DFT results

With DFT-PBE, we obtain for hafnium(IV) silicate (F4̄3m, no. 216) a lattice constant a of 8.244 Å.
With revPBE+D3(BJ)-ATM, we obtain for V substituting for Nb in NbMoSe2Te2 (P-6m2) (25% V) a net spin moment of the cell of 1.718 μB and a largest spin moment on one atom of 0.943 μB.
Calculations on the (100) facet of CdMnS₂ (Pmn2₁, no. 31) (6.1-Å-thick slab) with DFT-PBE yield a largest spin moment on one atom of 4.064 μB.
With DFT-PBE, we obtain for the (001) facet of Fe₃Mn₂ (Immm, no. 71) (12.5-Å-thick slab) (remark: doubtful) a density of states within about 0.2 eV of the Fermi level of 1.400 states/eV per atom, a spin polarisation near the Fermi level of -20.18 % and a largest spin moment on one atom of 2.314 μB.
Calculations on the (010) facet of ordered Mg₀.₅Zn₀.₅O (Pmc2₁, no. 26) (5.7-Å-thick slab) with DFT-PBE yield an ionization potential of 6.34 eV.
Calculations on the (001) surface of BiAsO4 (I41/a) (8.7 Å film) with DFT-PBEsol yield a calculated band gap of 2.65 eV.
Calculations on the (010) facet of AlBN₂ (Cm, no. 8) (4.0-Å-thick slab) with HSE06@PBE yield an electron affinity of 3.21 eV.
Calculations on Fe on the W site (site 1 of 4) in ordered WSe₀.₂₅Te₁.₇₅ (Pm, no. 6) (sublattice concentration 1/8) with rev-vdW-DF2 yield a substitution energy of 1.16 eV.
Calculations on the (100) facet of ordered Sn₀.₅Si₀.₅O₂ (P4̄2₁m, no. 113) (9.1-Å-thick slab) with DFT (r2SCAN) yield a surface energy of 1.10 J/m².
Calculations on a neutral Ge-on-Sn antisite defect in ordered Si₀.₅Ge₀.₂₅Sn₀.₂₅ (R3m, no. 160) (52-atom simulation cell, with respect to the elemental phases) with DFT-PBE yield a formation energy of -0.36 eV.
Calculations on CGe₄Si₃ (P3m1, no. 156) with DFT-PBEsol yield a lattice constant a of 3.744 Å and a lattice constant c of 12.47 Å.
Calculations on B on the C site (site 3 of 3) in C₅GeSi₆ (Pmm2, no. 25) (20% B-doped) with GFN1-xTB (tight binding) yield a density of states within about 0.4 eV of the Fermi level of 0.095 states/eV per atom.
Calculations on In substituting for Zn (site 3 of 3) in Zn6Te5Se (P31m) (5.56% In) with DFT (r2SCAN) (remark: doubtful: the moment doesn't fit the electron count, so bands are partly filled on this k-mesh) yield a net spin moment of the cell of 0.719 μB and a largest spin moment on one atom of 0.151 μB.
Calculations on a neutral Ta-on-vanadium antisite defect in N₃NbTaV (P3m1, no. 156) (24-atom simulation cell, with respect to the elemental phases) with DFT (LDA) (remark: doubtful) yield a formation energy of -0.16 eV.
With PBE+D3(BJ), we obtain for InSbTe₃ (R3m, no. 160) (remark: doubtful) a density of states within about 0.2 eV of the Fermi level of 0.169 states/eV per atom.
With PBE+D3(BJ), we obtain for Ge on the In site (next to 1 In and 3 Se) in ordered InSe₀.₅S₀.₅ (P6̄m2, no. 187) (sublattice concentration 1/16) (remark: doubtful: the moment doesn't fit the electron count, so bands are partly filled on this k-mesh) a net spin moment of the cell of 0.557 μB and a largest spin moment on one atom of 0.059 μB.